Computed values

When a neutral missing cesium atom in CsEuSiS4 [P212121, orthorhombic] (Cs-rich growth conditions) is calculated with r²SCAN+rVV10, the E_f (unrelaxed) is 4.72 eV and the total magnetic moment change ΔM is -1 Bohr magnetons. We ran r²SCAN with HSE06 band edges on chromium incorporated on the magnesium sublattice in ordered Mg0.125Zn0.875Se [F-43m, cubic] and found that its unpaired electron count at charge +2 is 2, its unpaired electron count at charge +1 is 3, its unpaired electron count at charge 0 is 4 and its unpaired electron count at charge -1 is 5. We ran hybrid DFT (HSE06) on In on Zn's site next to Li on Zn's site in wurtzite ZnO [P63mc] (remark: Li_Zn probably holds its hole too weakly here) and found that its E_bind (> 0 is attractive) for EF = Ev + Eg/2 is 0.56 eV and its E_bind (> 0 is attractive) for n-type limit, EF = Ec is 0.56 eV. We ran r²SCAN+rVV10 on a (001)-oriented surface of bismuth disulfide (BiS2) [C2/m, monoclinic] (top layer S, then Bi, from the bulk band edges) and found that its E_vac − E_CBM is 3.8 eV.